Relaxed structures from a DFT study of a Ga vacancy near the interface of Al2O3 on Ga-terminated GaAs(001)

They can include metastable forms and reference structures, such as a clean host or a free molecule. Learned potentials proposed many of the starting structures, and made any amorphous part.

A periodic cell (Al56As48Ga55H2O95, charge -1), relaxed in r2SCAN:
256
Lattice="11.3358 0 0 0 11.3358 0 -0.0466 0.1965 31.2178" pbc="T T T"
Ga 8.679 8.682 0.162
Ga 2.593 8.813 0.235
Ga 8.175 2.743 0.273
O 1.711 4.061 0.275
Ga 5.804 5.51 0.314
Ga 0.147 11.248 0.299
Ga 5.287 0.47 0.505
Ga 2.871 2.895 0.992
As 9.823 4.297 1.376
As 1.265 7.156 1.466
As 7.066 7.272 1.48
As 4.11 10.06 1.701
As 9.9 10.066 1.724
As 1.337 1.328 1.909
As 6.97 1.473 1.885
As 4.369 4.457 1.938
Ga 8.463 5.75 2.9
Ga 11.227 2.975 2.971
Ga 2.696 5.856 3.023
Ga 11.299 8.544 3.034
Ga 5.615 8.618 2.992
Ga 8.458 0.053 3.186
Ga 5.7 2.988 3.318
Ga 2.789 11.351 3.286
As 1.323 4.368 4.426
As 9.844 7.142 4.42
As 4.155 7.254 4.44
As 9.847 1.583 4.485
As 7.133 4.457 4.549
As 6.997 9.979 4.512
As 4.198 1.53 4.588
As 1.32 9.935 4.563
Ga 11.26 0.119 5.879
Ga 2.732 2.972 5.908
Ga 5.582 5.836 5.859
Ga 11.258 5.769 5.878
Ga 8.439 8.556 5.882
Ga 5.622 0.106 5.958
Ga 8.474 2.975 5.95
Ga 2.778 8.601 5.963
As 1.329 1.529 7.31
As 7.031 1.559 7.332
As 4.174 4.412 7.273
As 1.329 7.183 7.322
As 6.989 7.204 7.319
As 9.845 10.025 7.271
As 9.869 4.381 7.353
As 4.178 10.05 7.354
Ga 8.459 0.112 8.703
Ga 11.258 2.931 8.745
Ga 5.59 3.009 8.705
Ga 2.755 5.789 8.726
Ga 8.399 5.782 8.737
Ga 11.255 8.633 8.728
Ga 2.76 0.147 8.757
Ga 5.597 8.636 8.751
As 4.175 1.621 10.119
As 1.341 4.359 10.109
As 4.148 7.23 10.137
As 9.801 7.224 10.12
As 7.045 10.059 10.11
As 9.832 1.52 10.155
As 6.991 4.386 10.179
As 1.336 10.052 10.157
Ga 5.671 0.224 11.453
Ga 11.211 5.756 11.473
Ga 11.264 0.133 11.591
Ga 8.399 2.92 11.587
Ga 2.75 3.011 11.578
Ga 5.557 5.846 11.571
Ga 2.745 8.635 11.597
Ga 8.4 8.63 11.58
As 4.265 10.175 12.813
As 9.835 4.363 12.926
As 1.249 7.137 12.905
As 6.977 1.545 13.037
As 1.335 1.592 12.985
As 4.124 4.466 12.99
As 6.942 7.265 13.004
As 9.851 10.022 12.984
Ga 2.871 0.183 14.282
Ga 8.309 5.683 14.31
Ga 11.282 3.044 14.423
Ga 5.527 3.061 14.408
Ga 2.659 5.838 14.448
Ga 11.187 8.494 14.388
Ga 5.59 8.852 14.383
Ga 8.453 11.413 14.419
As 3.609 7.904 15.545
As 1.681 9.762 15.501
As 9.949 1.492 15.774
As 6.797 4.55 15.784
As 9.722 7.013 15.763
As 4.098 1.647 15.853
As 1.345 4.368 15.974
As 7.126 10.04 15.956
Ga 8.146 2.898 16.862
Ga 0.362 11.418 16.913
Ga 5.775 0.396 17.107
Ga 0.049 6.01 17.311
Ga 8.241 8.127 17.355
Ga 2.431 2.654 17.529
Ga 4.705 7.136 17.532
O 6.964 1.721 17.846
H 4.436 5.633 17.788
O 0.801 7.577 17.801
O 6.586 7.546 17.977
O 1.37 1.163 18.134
O 11.102 10.473 18.358
O 8.616 3.623 18.467
O 4.733 11.132 18.472
O 9.501 8.176 18.775
Al 0.018 8.757 18.769
O 11.164 4.985 18.878
O 4.41 8.224 18.982
O 2.87 3.675 19.051
Al 7.472 2.332 19.489
O 1.877 9.816 19.533
Al 0.999 11.339 19.58
Al 9.918 3.805 19.686
Al 6.092 7.73 19.752
Al 5.214 0.344 19.996
Al 1.25 4.66 20.01
Al 3.461 9.318 19.957
Al 4.382 3.55 20.146
O 6.263 3.688 20.058
O 6.905 0.583 20.297
O 9.075 2.202 20.29
O 0.303 3.067 20.312
O 1.997 6.365 20.324
O 7.633 6.903 20.305
O 5.33 6.223 20.519
Al 9.141 7.728 20.515
O 4.407 1.844 20.647
O 11.216 8.402 20.582
O 6.19 9.252 20.695
Al 7.074 5.266 20.777
O 10.877 11.232 20.779
O 8.972 4.787 20.893
O 1.825 0.875 21.028
Al 3.64 6.439 21.059
O 4.15 10.697 21.101
O 8.822 9.34 21.205
O 3.475 4.526 21.312
Al 7.417 10.455 21.322
Al 9.737 1.092 21.376
Al 0.657 6.947 21.41
O 3.676 8.242 21.386
O 0.282 5.191 21.602
Al 10.491 9.74 21.617
Al 0.919 2.226 21.704
Al 3.408 0.895 21.76
O 9.909 7.054 22.119
O 8.572 0.246 22.288
Al 5.046 9.202 22.259
Al 9.945 5.201 22.383
O 10.78 1.819 22.631
O 6.821 5.178 22.558
O 2.152 2.791 22.836
O 6.473 10.317 22.942
O 3.595 6.352 22.98
O 1.106 7.604 23.003
Al 3.119 4.409 23.067
O 6.051 7.826 23.098
O 6.704 2.059 23.29
O 10.841 9.679 23.337
O 4.021 0.753 23.418
O 9.04 3.805 23.366
Al 5.467 6.115 23.357
Al 7.246 3.752 23.526
O 4.751 4.237 23.691
Al 2.737 7.806 23.709
O 3.757 9.343 23.66
Al 7.673 0.324 23.814
Al 10.689 7.525 23.823
Al 9.87 2.417 24.035
O 10.695 5.739 24.029
Al 7.157 8.841 24.114
O 1.537 0.69 24.277
Al 5.34 1.582 24.266
Al 0.419 10.679 24.496
Al 3.109 10.836 24.491
Al 1.584 2.567 24.623
O 2.126 4.399 24.597
O 8.288 10.154 24.595
O 8.808 7.762 24.713
O 8.79 1.365 24.894
O 11.199 3.04 24.992
O 5.345 6.217 25.117
O 1.779 9.724 25.088
O 6.875 4.156 25.198
O 6.441 0.476 25.253
Al 10.913 4.758 25.42
O 2.381 7.157 25.445
Al 5.066 4.387 25.472
Al 9.534 9.34 25.503
O 4.711 2.58 25.555
O 11.065 8.122 25.564
O 6.15 8.92 25.664
O 10.632 10.756 25.84
Al 2.301 5.441 26.021
O 4.016 11.353 25.958
Al 1.387 8.429 26.211
O 2.06 2.267 26.399
O 9.439 5.095 26.361
Al 5.888 7.292 26.362
Al 5.678 10.491 26.393
Al 7.81 1.135 26.453
Al 8.999 7.071 26.512
Al 3.724 1.678 26.63
Al 7.655 4.539 26.735
O 3.79 4.826 26.696
O 0.678 5.205 26.752
O 7.381 6.473 26.855
O 7.956 2.756 27.092
O 8.922 8.888 27.108
O 4.633 7.201 27.599
Al 10.56 11.057 27.566
O 6.7 11.47 27.651
O 9.101 0.656 27.842
Al 0.894 2.27 27.784
O 6.088 4.498 27.819
O 2.115 8.969 27.767
O 4.86 9.808 27.876
O 0.726 0.526 28.032
O 10.712 3.138 28.015
O 9.988 6.892 28.007
Al 10.449 5.153 28.103
O 4.383 1.651 28.243
Al 4.548 5.507 28.285
Al 3.772 8.508 28.404
Al 9.056 2.632 28.466
O 11.037 9.676 28.531
O 8.677 4.497 28.784
Al 9.69 8.521 28.768
Al 4.876 11.291 28.79
Al 1.451 10.323 28.914
O 1.884 2.808 29.141
O 3.121 5.319 29.212
Al 7.727 11.437 29.238
Al 6.999 4.861 29.298
O 3.054 11.26 29.304
Al 3.162 1.689 29.549
O 0.15 5.338 29.584
O 5.751 6.059 29.725
O 8.446 9.82 29.72
Al 1.748 4.544 29.816
O 8.318 1.83 29.912
O 3.541 8.445 30.087
O 6.042 11.432 30.115
H 10.8 0.953 30.38
O 9.802 7.705 30.477
O 1.195 10.132 30.705
O 6.91 4.216 30.93
O 3.956 1.96 31.073
Ga 10.885 6.245 31.133

A periodic cell (Al56As48Ga55H2O95, charge -1), relaxed in r2SCAN:
256
Lattice="11.3358 0 0 0 11.3358 0 -0.0466 0.1965 31.2178" pbc="T T T"
Ga 8.671 8.69 0.173
Ga 2.582 8.808 0.23
Ga 8.161 2.747 0.273
O 1.734 4.098 0.266
Ga 5.787 5.519 0.322
Ga 0.139 11.247 0.306
Ga 5.274 0.472 0.499
Ga 2.87 2.909 0.984
As 9.822 4.291 1.376
As 1.265 7.149 1.467
As 7.069 7.268 1.487
As 4.109 10.052 1.693
As 9.905 10.059 1.736
As 1.344 1.332 1.901
As 6.971 1.458 1.881
As 4.373 4.45 1.953
Ga 8.47 5.741 2.906
Ga 11.231 2.968 2.976
Ga 2.699 5.85 3.031
Ga 11.309 8.534 3.042
Ga 5.618 8.615 2.995
Ga 8.462 0.046 3.192
Ga 5.712 2.973 3.322
Ga 2.796 11.347 3.281
As 1.336 4.353 4.433
As 9.862 7.125 4.426
As 4.169 7.242 4.445
As 9.862 1.568 4.49
As 7.01 9.963 4.518
As 4.215 1.51 4.591
As 7.149 4.438 4.553
As 1.34 9.923 4.564
Ga 11.282 0.102 5.883
Ga 2.755 2.954 5.911
Ga 5.602 5.82 5.861
Ga 11.279 5.753 5.89
Ga 8.46 8.539 5.886
Ga 5.641 0.089 5.969
Ga 8.495 2.959 5.959
Ga 2.799 8.589 5.97
As 1.36 1.505 7.313
As 7.062 1.535 7.341
As 4.206 4.386 7.275
As 1.362 7.161 7.332
As 7.02 7.178 7.322
As 9.877 10 7.274
As 9.899 4.357 7.363
As 4.207 10.024 7.367
Ga 8.498 0.085 8.709
Ga 5.627 2.988 8.716
Ga 2.795 5.761 8.733
Ga 8.429 5.757 8.746
Ga 11.289 8.61 8.739
Ga 2.791 0.124 8.767
Ga 11.297 2.906 8.751
Ga 5.634 8.606 8.759
As 4.217 1.593 10.126
As 1.386 4.327 10.118
As 4.204 7.182 10.146
As 9.84 7.19 10.127
As 7.093 10.023 10.114
As 9.881 1.488 10.16
As 7.035 4.355 10.196
As 1.374 10.024 10.171
Ga 5.724 0.195 11.449
Ga 11.254 5.722 11.48
Ga 11.308 0.109 11.614
Ga 8.46 2.888 11.596
Ga 2.8 2.982 11.591
Ga 5.609 5.806 11.609
Ga 2.799 8.591 11.586
Ga 8.445 8.593 11.592
As 4.332 10.118 12.789
As 9.903 4.315 12.944
As 1.305 7.101 12.895
As 7.043 1.504 13.034
As 1.393 1.565 13.005
As 4.176 4.415 13.025
As 7.014 7.221 13.038
As 9.89 9.987 12.999
Ga 2.942 0.12 14.247
Ga 8.403 5.638 14.348
Ga 5.604 2.993 14.424
Ga 11.259 8.47 14.376
Ga 5.654 8.823 14.391
Ga 8.493 11.374 14.447
Ga 0.026 3.025 14.473
Ga 2.679 5.786 14.459
As 3.652 7.872 15.506
As 1.75 9.731 15.491
As 10.027 1.426 15.786
As 4.191 1.52 15.829
As 6.876 4.486 15.799
As 9.864 6.974 15.775
As 1.41 4.351 16.041
As 7.178 9.992 16.004
Ga 8.225 2.821 16.853
Ga 0.466 11.396 16.946
Ga 5.815 0.322 17.211
Ga 8.352 8.031 17.326
Ga 0.156 6.057 17.431
Ga 4.757 7.025 17.445
Ga 2.652 2.628 17.472
H 4.496 5.545 17.736
O 1.009 7.6 17.821
O 7.019 1.673 17.872
O 6.628 7.509 17.856
O 1.475 1.194 18.129
O 8.75 3.558 18.437
O -0.019 10.411 18.416
O 4.755 11.094 18.693
O 3.44 3.593 18.759
O 9.322 7.889 18.858
O 4.482 8.152 18.908
Al 0.742 8.865 18.927
O 11.239 5.069 19.001
Al 7.559 2.363 19.493
Al 6.172 7.961 19.532
O 2.155 9.921 19.466
Al 1.11 11.42 19.587
Al 9.963 3.872 19.713
Al 3.869 9.62 19.774
Al 5.234 0.629 20.133
O 6.413 3.666 20.057
Al 4.434 3.837 20.19
O 6.951 0.703 20.32
Al 1.223 4.775 20.301
O 9.101 2.323 20.41
O 0.301 3.143 20.394
O 1.889 6.557 20.377
O 7.294 6.931 20.436
Al 8.919 7.654 20.533
O 6.197 9.419 20.516
O 4.959 5.647 20.608
O 0.075 8.571 20.594
O 4.453 2.076 20.845
Al 7.024 5.203 20.79
O 10.906 11.302 20.764
O 8.959 4.951 20.854
O 1.871 0.932 21.026
Al 3.54 6.672 20.991
O 8.793 9.348 21.137
O 2.827 4.357 21.185
O 3.86 8.4 21.214
O 4.241 10.885 21.202
Al 7.431 10.522 21.27
Al 9.765 1.134 21.402
Al 0.548 7.068 21.475
Al 10.47 9.771 21.541
Al 0.929 2.241 21.73
O 0.232 5.286 21.742
Al 3.408 1.071 21.862
O 9.899 7.15 22.058
O 8.593 0.253 22.285
Al 5.011 9.305 22.267
Al 9.88 5.271 22.409
O 6.806 5.192 22.573
O 10.801 1.821 22.677
O 2.155 2.683 22.935
O 3.478 6.452 22.863
O 6.481 10.335 22.893
Al 2.918 4.435 22.984
O 6.011 7.864 23.024
O 1.029 7.648 23.084
Al 5.367 6.14 23.231
O 6.671 2.062 23.282
O 9.014 3.812 23.334
O 10.768 9.693 23.307
O 3.989 0.741 23.495
Al 7.227 3.75 23.506
O 4.595 4.309 23.527
O 3.698 9.348 23.645
Al 7.655 0.344 23.797
Al 10.616 7.616 23.844
Al 2.652 7.837 23.789
Al 9.848 2.434 24.038
O 10.548 5.821 24.058
Al 7.122 8.854 24.081
Al 5.317 1.575 24.274
O 1.484 0.664 24.354
Al 0.359 10.653 24.492
Al 3.054 10.838 24.519
O 2.014 4.445 24.569
O 8.227 10.183 24.614
Al 1.528 2.553 24.667
O 8.747 7.806 24.691
O 8.752 1.39 24.885
O 11.146 3.074 25.013
O 5.237 6.245 25.003
O 1.728 9.681 25.076
O 6.755 4.151 25.154
O 6.404 0.491 25.254
Al 4.938 4.42 25.318
Al 10.842 4.798 25.416
O 4.61 2.617 25.477
O 2.323 7.16 25.49
Al 9.453 9.365 25.54
O 10.989 8.154 25.599
O 6.082 8.929 25.613
O 10.578 10.762 25.844
Al 2.234 5.439 26.029
O 3.972 11.356 25.991
Al 1.316 8.431 26.248
Al 5.8 7.289 26.275
Al 7.778 1.141 26.449
O 2.022 2.302 26.424
O 9.356 5.092 26.362
Al 5.643 10.491 26.389
Al 8.921 7.068 26.507
Al 3.693 1.704 26.618
O 3.761 4.835 26.637
Al 7.55 4.537 26.689
O 0.605 5.231 26.753
O 7.289 6.464 26.762
O 7.911 2.772 27.076
O 8.832 8.879 27.121
O 4.598 7.197 27.562
Al 10.53 11.075 27.569
O 6.668 11.472 27.644
O 9.064 0.667 27.831
Al 0.856 2.28 27.808
O 6.065 4.496 27.841
O 2.085 8.979 27.776
O 4.842 9.801 27.876
O 0.696 0.532 28.038
O 10.672 3.142 28.022
O 9.903 6.888 28.009
Al 10.385 5.153 28.119
O 4.36 1.671 28.228
Al 4.528 5.503 28.25
Al 3.751 8.501 28.397
Al 9.009 2.652 28.462
O 10.999 9.673 28.508
O 8.658 4.493 28.827
Al 9.641 8.526 28.77
Al 4.849 11.298 28.772
Al 1.427 10.33 28.913
O 3.069 5.33 29.131
O 1.854 2.812 29.158
Al 7.696 11.443 29.238
Al 6.972 4.858 29.315
O 3.032 11.274 29.293
Al 3.147 1.701 29.544
O 0.119 5.348 29.58
O 5.713 6.055 29.73
O 8.424 9.829 29.728
Al 1.723 4.562 29.803
O 8.283 1.833 29.904
O 3.524 8.434 30.079
O 6.013 11.438 30.102
H 10.779 0.948 30.39
O 9.788 7.715 30.478
O 1.177 10.127 30.699
O 6.886 4.219 30.948
O 3.949 1.969 31.065
Ga 10.868 6.252 31.137

A periodic cell (Al56As48Ga55H2O95, net moment 1 μB), relaxed in r2SCAN:
256
Lattice="11.3358 0 0 0 11.3358 0 -0.0466 0.1965 31.2178" pbc="T T T"
Ga 8.671 8.699 0.161
Ga 2.587 8.823 0.228
Ga 8.169 2.743 0.27
O 1.738 4.088 0.255
Ga 5.799 5.513 0.336
Ga 0.14 11.254 0.315
Ga 5.273 0.471 0.483
Ga 2.871 2.9 0.974
As 9.825 4.291 1.391
As 1.271 7.154 1.479
As 7.072 7.27 1.501
As 4.111 10.054 1.709
As 9.9 10.059 1.743
As 1.345 1.333 1.917
As 6.967 1.455 1.881
As 4.37 4.44 1.959
Ga 8.466 5.736 2.922
Ga 11.226 2.963 2.997
Ga 2.697 5.838 3.045
Ga 5.614 8.605 3.016
Ga 11.299 8.531 3.053
Ga 8.452 0.04 3.203
Ga 5.702 2.964 3.333
Ga 2.787 11.343 3.298
As 9.85 1.557 4.519
As 1.329 4.345 4.464
As 9.853 7.121 4.453
As 4.165 7.222 4.478
As 7.003 9.956 4.548
As 4.204 1.504 4.619
As 7.137 4.428 4.576
As 1.323 9.921 4.59
Ga 11.259 0.089 5.925
Ga 2.738 2.938 5.947
Ga 11.264 5.743 5.913
Ga 5.595 5.794 5.906
Ga 8.448 8.527 5.922
Ga 5.623 0.076 5.993
Ga 8.473 2.946 5.984
Ga 2.778 8.571 5.985
As 4.19 4.356 7.336
As 9.853 9.986 7.337
As 1.339 1.49 7.369
As 7.036 1.522 7.38
As 9.876 4.346 7.394
As 1.338 7.153 7.368
As 7.011 7.161 7.377
As 4.185 10.003 7.39
Ga 2.763 0.076 8.803
Ga 8.448 0.069 8.76
Ga 5.591 2.934 8.784
Ga 11.256 2.896 8.791
Ga 8.426 5.737 8.802
Ga 2.775 5.756 8.762
Ga 5.605 8.592 8.794
Ga 11.273 8.593 8.795
As 4.2 1.486 10.209
As 9.842 1.465 10.208
As 1.36 4.328 10.152
As 6.998 4.337 10.242
As 4.162 7.187 10.2
As 9.823 7.188 10.212
As 7.029 10.014 10.183
As 1.369 9.985 10.253
Ga 8.394 2.85 11.63
Ga 2.729 2.892 11.563
Ga 11.282 5.743 11.55
Ga 5.598 5.834 11.628
Ga 8.378 8.594 11.647
Ga 5.628 11.39 11.635
Ga 11.269 11.407 11.648
Ga 2.822 8.596 11.709
As 9.871 4.308 12.922
As 1.344 1.527 13.041
As 4.161 4.332 12.958
As 9.857 9.96 13.043
As 6.992 1.447 13.114
As 1.318 7.149 13.073
As 6.897 7.288 13.116
As 4.292 9.991 13.129
Ga 8.419 5.757 14.203
Ga 2.477 5.407 14.293
Ga 2.831 0.113 14.417
Ga 5.459 2.897 14.427
Ga 11.248 2.969 14.439
Ga 11.2 8.522 14.542
Ga 8.481 11.339 14.502
Ga 5.586 8.686 14.88
As 6.936 4.444 15.546
As 1.477 9.927 15.71
As 9.882 1.509 15.825
As 9.757 6.954 15.803
As 4.085 1.584 15.97
As 1.295 4.282 16.036
As 7.249 9.997 16.154
As 4.067 7.694 16.68
Ga 8.187 2.916 16.89
Ga 0.221 0.155 17.025
Ga 5.666 5.811 17.119
Ga 5.842 0.372 17.158
Ga 0.091 6.005 17.373
Ga 8.284 7.983 17.424
Ga 2.408 2.661 17.622
O 0.695 7.649 17.769
O 6.949 1.792 17.862
H 5.061 4.654 18.002
O 6.795 7.05 18.039
O 1.279 1.242 18.196
O 4.56 8.359 18.342
O 8.687 3.686 18.456
O 11.086 10.461 18.475
O 4.774 11.115 18.572
Al 11.21 8.728 18.81
O 11.259 4.988 18.913
O 9.445 8.056 18.915
O 2.856 3.834 18.985
O 2.184 10.031 19.37
Al 7.553 2.381 19.497
Al 3.848 9.653 19.477
Al 5.911 7.608 19.626
Al 1.082 11.333 19.619
Al 10.041 3.811 19.676
Al 5.264 0.631 19.995
O 6.424 3.721 20.108
Al 4.442 3.966 20.06
Al 1.393 4.697 20.111
O 4.978 5.963 20.146
O 6.965 0.696 20.247
O 9.173 2.231 20.247
O 1.893 6.538 20.253
O 0.358 3.119 20.368
O 6.287 9.284 20.402
O 7.403 6.869 20.477
O 4.41 2.1 20.57
Al 8.919 7.709 20.618
O 0.023 8.563 20.602
Al 7.277 5.148 20.822
O 4.065 8.32 20.82
O 10.945 11.279 20.844
O 9.08 4.822 20.887
Al 3.508 6.597 20.941
O 1.88 0.919 21.048
O 4.331 10.879 21.075
O 3.133 4.598 21.249
O 8.826 9.363 21.222
Al 7.425 10.493 21.202
Al 9.775 1.127 21.379
Al 0.6 7.03 21.399
Al 10.504 9.769 21.618
Al 3.484 1.036 21.695
Al 0.932 2.226 21.733
O 0.358 5.245 21.672
O 9.929 7.085 22.05
Al 5.054 9.292 22.052
O 8.56 0.295 22.231
Al 10.029 5.225 22.404
O 6.768 5.19 22.531
O 10.776 1.861 22.654
O 3.556 6.592 22.816
O 6.478 10.337 22.81
O 2.114 2.824 22.889
Al 2.944 4.489 23.02
O 1.06 7.656 23.011
O 6.028 7.883 22.966
O 6.677 2.118 23.256
Al 5.389 6.198 23.28
O 4.014 0.826 23.364
O 9.03 3.851 23.355
O 3.684 9.401 23.404
O 10.786 9.687 23.358
Al 7.242 3.794 23.521
O 4.604 4.406 23.588
Al 7.661 0.363 23.754
Al 10.667 7.591 23.836
Al 2.657 7.916 23.754
Al 9.854 2.458 24.04
O 10.663 5.8 24.041
Al 7.101 8.899 24.02
Al 5.322 1.613 24.236
O 1.522 0.696 24.279
Al 3.099 10.881 24.366
O 8.241 10.19 24.549
Al 0.417 10.677 24.485
Al 1.547 2.602 24.636
O 2.036 4.491 24.596
O 8.815 7.806 24.669
O 8.762 1.394 24.861
O 11.166 3.082 25.009
O 5.286 6.301 25.038
O 1.811 9.678 24.981
O 6.419 0.515 25.203
O 6.786 4.2 25.165
Al 4.975 4.464 25.361
Al 10.894 4.807 25.43
O 4.626 2.647 25.455
O 2.373 7.196 25.458
Al 9.494 9.387 25.47
O 11.053 8.164 25.577
O 6.092 8.965 25.575
O 10.629 10.778 25.826
O 3.995 11.383 25.866
Al 2.267 5.488 26.044
Al 1.367 8.467 26.21
O 9.398 5.126 26.349
Al 5.85 7.342 26.303
Al 5.648 10.53 26.341
Al 7.791 1.166 26.425
O 2.031 2.305 26.389
Al 8.969 7.107 26.487
Al 3.698 1.706 26.567
Al 7.593 4.578 26.703
O 3.785 4.876 26.658
O 0.642 5.258 26.772
O 7.338 6.512 26.779
O 7.934 2.796 27.056
O 8.89 8.925 27.079
O 4.634 7.239 27.58
Al 10.541 11.083 27.553
O 6.678 11.496 27.607
O 2.097 9.022 27.746
O 9.076 0.682 27.812
Al 0.869 2.301 27.783
O 6.086 4.537 27.834
O 4.828 9.847 27.82
O 0.703 0.556 28.028
O 10.687 3.167 28.008
O 9.929 6.922 28.002
Al 10.408 5.186 28.114
O 4.359 1.67 28.181
Al 4.546 5.545 28.268
Al 9.026 2.67 28.446
Al 3.757 8.543 28.378
O 11.014 9.703 28.524
O 8.666 4.519 28.8
Al 9.659 8.553 28.756
Al 4.855 11.318 28.752
Al 1.433 10.357 28.913
O 1.875 2.843 29.125
O 3.081 5.374 29.145
Al 7.707 11.457 29.21
Al 6.988 4.879 29.316
O 3.04 11.294 29.285
Al 3.157 1.722 29.513
O 0.126 5.367 29.588
O 5.725 6.068 29.747
O 8.426 9.837 29.711
Al 1.736 4.583 29.795
O 8.294 1.849 29.888
O 3.526 8.485 30.06
O 6.019 11.452 30.08
H 10.778 0.961 30.407
O 9.793 7.728 30.476
O 1.189 10.148 30.705
O 6.906 4.227 30.946
O 3.954 1.974 31.044
Ga 10.869 6.266 31.141
